Simulation summary

DFT (r2SCAN) gives a vacancy of O in beta-Ga2O3 [C2/m] (charge +2, on the Ga site with 4 O at 1.84 to 1.87 Å and the O site with 4 Ga at 1.87 to 2.08 Å) a Bader charge of one Ga atom 1.3 Å from the defect center of 1.88 e, a 2-atom average of the O net atomic charge (Bader) at 1.9 Å from the defect center of -1.29 e, a Bader charge of one O atom 2.1 Å from the defect center of -1.27 e, a 3-atom average of the O net atomic charge (Bader) at 3.2 Å from the defect center of -1.29 e, a Bader charge of one Ga atom 3.3 Å from the defect center of 1.95 e and a 2-atom average of the Ga net atomic charge (Bader) at 3.4 Å from the defect center of 1.95 e. r2SCAN on r2SCAN+rVV10 geometries predicts that a surface Ga atom (bonded to 3 N, and to Cl of the adsorbate; 0.1 Å below the adsorbate-free surface's top heavy atom; one of 3 alike) beside the adsorbed product of the step HfCl4 → HfCl3* + Cl* on bare GaN(10-10) surface (areal coverage of 1.01 per square nanometer) (remark: the product may have lower forms) has a ground-state Bader charge of Ga of 1.58 e, a QTAIM charge of Ga in the presence of the core hole, including the hole's charge of 1.88 e and a max–min spread in initial-state Ga 2p3/2 chemical shifts among like atoms of 0.19 eV. r2SCAN on r2SCAN+rVV10 geometries gives a surface Ga atom (bonded to 3 O, and to F of the adsorbate; 1.5 Å below the adsorbate-free surface's top heavy atom) beside reacted NF3 (split into FNO (with O from the slab, with no bond to the surface), F (on Ga and Zn) and F (on Ga)) on a-InGaZnO4 functionalized with OH at 6.9 groups/nm² (areal coverage of 0.86 per square nanometer) (remark: one small patch, and a learned potential made the glass; the surface is metastable, as it has a lower form; other products may be lower) a ground-state Bader charge of Ga of 1.93 e and a QTAIM charge of Ga in the presence of the core hole, including the hole's charge of 2.34 e.